Task: estimate the PBEsol result for a Zn-on-Si substitution (Zn_Si) (4-fold site) in Rh4TiLa2Si3 [C222] (on 1 of 9 sublattice sites).
Answer: DOS within ~0.4 eV of E_F 0.705 states/eV per atom

Task: estimate the LDA result for PdTi10Sb5 [C2].
Answer: DOS within ~0.4 eV of E_F 1.028 states/eV per atom

Q: What does r2SCAN give for a Ge-on-Si substitution (Ge_Si) in Y4SiAsS2 [P2/m] (on 1 of 4 sublattice sites) (remark: doubtful)?
A: The DOS within ~0.4 eV of E_F is 0.214 states/eV per atom.

Q: What does PBEsol give for Sc4AsSbBi2 [P2/m]?
A: The DOS within ~0.4 eV of E_F is 0.265 states/eV per atom.

Task: estimate the HSE03 result for dichromium boride [I4/mcm].
Answer: DOS within ~0.4 eV of E_F 0.511 states/eV per atom

Task: estimate the PBEsol result for a vanadium-on-Ti substitution in In3Ti2 [P4/m] (on 1 of 12 sublattice sites).
Answer: DOS within ~0.4 eV of E_F 0.675 states/eV per atom, spin polarization P close to the Fermi level 0.76 %, net μ_spin per cell 0.253 Bohr magnetons and largest atomic spin magnetic moment 0.418 Bohr magnetons

Task: estimate the r²SCAN+rVV10 result for an Ag-on-Pd substitution (Ag_Pd) in Cu2Pd6B [Fm-3m] (on 1 of 24 sublattice sites) (remark: doubtful).
Answer: DOS within ~0.4 eV of E_F 0.479 states/eV per atom

Task: estimate the LDA result for a Na-on-Ta substitution (Na_Ta) in C15 Laves phase V2Ta (on 1 of 8 sublattice sites) (remark: doubtful).
Answer: DOS within ~0.4 eV of E_F 1.212 states/eV per atom

Q: What does PBEsol give for a neutral Pt vacancy in BaPtGa3 [I4mm] (25-atom cell)?
A: The DOS within ~0.4 eV of E_F is 0.485 states/eV per atom.

Q: What does r²SCAN+rVV10 give for W2NbTaSe8 [P3m1]?
A: The DOS within ~0.4 eV of E_F is 0.360 states/eV per atom.

Q: What does optB88-vdW give for Y4GeBi2Te [P2/m]?
A: The DOS within ~0.4 eV of E_F is 0.229 states/eV per atom.

Task: estimate the PBEsol result for a neutral Pd vacancy (V_Pd) in InPd2Yb2 [P4/mbm] (40 atoms per supercell) (remark: doubtful: the average over energy may be far from the value at the Fermi level itself, and can even change the other way).
Answer: DOS within ~0.4 eV of E_F 5.139 states/eV per atom